Calculated properties

formula	space group	method	result
hollandite KIr4O8	C2/m	HSE06	sizes of the largest moments within atomic spheres (Ir) 0.34 μB; sizes of the largest moments within atomic spheres (O) 0.25 μB
CuCo5Se8	F-43m	r2SCAN	volume 18 Å³ per atom
AgSbOS	Pbcm	r2SCAN	hole mass (along c) 1.4 m_e; hole mass (along b) 3.1 m_e; hole mass (along a) 9.9 m_e
NaNpO2(CO3)	Pmn21	r2SCAN	electron density of states mass 18 m_e; effective density of conduction states at 300 K 2e+21 per cm³; distance to the next conduction band of its spin 0.00 eV; distance to the conduction bottom of the other spin 0.26 eV; hole mass 14 m_e; hole density of states mass 9.3 m_e